{"formula": "C6H8B2O4", "sg": "P-1, #2", "case": "+2.4% equibiaxial strain in (010), other strain components zero", "xc": "HSE06+D3", "calculated Eg [eV]": 4.4}
{"formula": "Ag3Ni", "sg": "P4/mmm", "xc": "EAM (force field)", "remark": "without LO-TO splitting", "maximum zone-center phonon frequency (no LO-TO splitting) [1/cm]": 207}